First-principles data

## Bi4As4Se8Te3S (Pm)
r²SCAN+D3(BJ) results
remark: doubtful: it includes the strain energy of another functional's geometry
mixing energy relative to BiAsSe2Te and BiAsSe2S in the R-3m structure: 4.252 meV per atom

## ordered PtS0.25Se1.5Te0.25 (Cm, #8), neutral Pt-site vacancy (site 3 of 4), 24-atom cell, from the pure elements
r²SCAN+rVV10 results
E_form: 3.33 eV

## VCr5 (Cmmm)
MACE-MPA-0 (machine-learned potential) results
formation enthalpy: -0.03 eV atom⁻¹

## TiCu9In2 (C2/m), neutral Cu-on-In antisite, 36-atom cell, from the pure elements
PBEsol results
E_form: 0.57 eV

## ZnBaSi (P6_3/mmc, #194)
optB88-vdW results
D(E) averaged from about 0.4 eV below to about 0.4 eV above E_F: 0.384 states/eV per atom

## (100)-oriented AuPt4 surface (I4/m, #87), 9.4 Å film
PBEsol results
calculated bandgap: 0.00 eV

## Ga4Ni3RuY2 (P-4m2, #115), neutral Ru-on-Y antisite, 30-atom cell, from the pure elements
mBEEF results
remark: doubtful: it includes the strain energy of another functional's geometry
E_form: 4.21 eV

## Ga2AlNAs2 (Cm), (010) surface, 7.5 Å film
vdW-DF results
remark: doubtful: it includes the strain energy of another functional's geometry
E_surf: 0.57 J m⁻²

## C15 Co2Ti, Cr substitutional on Co, 25% Cr
r2SCAN results
D(E) averaged from about 0.4 eV below to about 0.4 eV above E_F: 1.093 states/eV per atom

## Ga4Ir5Nb (P4/mmm, #123)
SevenNet-l3i5 (machine-learned potential) results
B_0: 231 GPa

## PtRuMoW (Pmmm, #47)
SevenNet-0 (machine-learned potential) results
cell volume per atom: 15.3 Å^3/atom

## Ca6HfSe6S2 (I4/mmm)
PET-OMAD-S (machine-learned potential) results
formation enthalpy: -1.94 eV atom⁻¹